Simulation summary

Calculations on Si–Ge bond cleavage in SiF<sub>3</sub>-GeH<sub>3</sub> (a cluster model of SiGe) by HF in aqueous solution (3 further explicit waters, etchant at 1 mol/L, associative path) with PBE0-D3(BJ)/SMD//B3LYP-D4 (remark: this method missed its lab check) yield a free energy of the pre-reaction complex with respect to the isolated reactants at 25 °C of 35.2 kJ mol⁻¹, a Gibbs free energy of the first transition state (Si-F bond formation and 2 H transfers) relative to the separated reactants at 25 °C of 38.2 kJ mol⁻¹, a G(first intermediate, adduct) − G(separated reactants) at 25 °C of 9.7 kJ mol⁻¹, a free energy of the second transition state (Si–Ge bond breaking) relative to the isolated reactants at 25 °C of 92.6 kJ mol⁻¹, a G<sub>rel</sub> of intermediate 2 after bond scission and attachment of a new group to the center (25 °C, reference: separated reactants) of 75.4 kJ mol⁻¹ and a Gibbs energy ΔG at 25 °C of the third TS referenced to the separated reactants (Si–O bond formation accompanied by 2 hydrogen transfers) of 78.5 kJ mol⁻¹.
With r2SCAN on HSE06 geometries, we obtain for antisite nitrogen on the silicon sublattice in beta-Si<sub>3</sub>N<sub>4</sub> [P6<sub>3</sub>/m] (charge +2, spin 1/2, about Cs symmetry, nucleus: Si with 4 N at 1.73 to 1.76 Å, 3.34 Å from the atom with the most spin, mean of 2 alike) a net unpaired spin inside the atomic Voronoi polyhedron of 0.000 electrons.